Formula  Symmetry  Case  Functional  V/N [Å³/atom]
tetragonal CuRuW  No. 107  -  AM05  13.4
rhombohedral H₆RhY  No. 166  -1% strain applied along the [0001] axis  r2SCAN meta-GGA  8.2